DFT results

monoclinic ZrO<sub>2</sub>, Zr-site Si paired with Zr-site Al, q = -1; DFT (r2SCAN) (remark: such values missed their lab check, which had only other elements); initial-state chemical shift of the zirconium 3d binding energy for one atom 3.1 Å from the centre of the defect, referenced to the perfect lattice 0.04 eV; initial-state chemical shift of the zirconium 3d binding energy for one atom 4.0 Å from the centre of the defect, referenced to the perfect lattice -0.29 eV; initial-state chemical shift of the zirconium 3d binding energy for one atom 5.4 Å from the centre of the defect, referenced to the perfect lattice -0.39 eV
ordered Hf<sub>0.5</sub>Zr<sub>0.5</sub>O<sub>2</sub> (Pc), native O interstitial paired with Hf-site Ta, ferroelectric orthorhombic phase with alternating (001) planes of Hf and Zr, q = -1; DFT (r2SCAN) (remark: such values missed their lab check, which had only other elements); initial-state chemical shift of the zirconium 3d binding energy for one atom 2.5 Å from the centre of the defect, referenced to the perfect lattice -0.03 eV; initial-state chemical shift of the zirconium 3d binding energy for one atom 2.7 Å from the centre of the defect, referenced to the perfect lattice 0.05 eV; initial-state chemical shift of the zirconium 3d binding energy for one atom 3.0 Å from the centre of the defect, referenced to the perfect lattice -0.01 eV; initial-state chemical shift of the zirconium 3d binding energy for one atom 5.5 Å from the centre of the defect, referenced to the perfect lattice -0.19 eV
zircon (ZrSiO<sub>4</sub>), H interstitial paired with a missing O atom, q = +1; DFT (r2SCAN) (remark: such values missed their lab check, which had only other elements; the H fills the vacancy); initial-state chemical shift of the zirconium 3d binding energy for one atom 2.3 Å from the centre of the defect, referenced to the perfect lattice 0.53 eV; initial-state chemical shift of the zirconium 3d binding energy for one atom 2.5 Å from the centre of the defect, referenced to the perfect lattice 0.43 eV